First-principles data

compound	symmetry	case	theory	calculated E$_{g}$ [eV]	experimental value
CuCr$_{4}$AlSe$_{8}$	F$\bar{4}$3m, #216	-	HSE06	0.97	-
D8m W$_{5}$Si$_{3}$	-	-	r2SCAN	0.00	band gap = 0 eV (a metal, no gap)
Bi$_{3}$SbSe$_{2}$Te$_{4}$	Pm, #6	biaxially strained by +1% in the (010) plane	GW (G0W0 from r2SCAN)	0.64	-
Nb$_{7}$C$_{2}$N$_{5}$	Immm, #71	-	SCAN+rVV10	0.00	-
PbHgTe$_{2}$	Amm2, #38	-	HSE06	0.00	-
PbO$_{2}$	I4$_{1}$/amd, #141	biaxially strained by +1% in the (100) plane	HSE06	0.63	unstrained PbO2 (β, P42/mnm): optical gap = 1.7 eV
Ta$_{3}$Sb$_{4}$	I4/mmm, #139	keeping the Zr$_{3}$Sb$_{4}$ lattice	LAK	0.00	-
PbAg$_{2}$SnS$_{4}$	I222, #23	starting geometry I222, variant 1	GW (G0W0 from HSE06)	1.15	-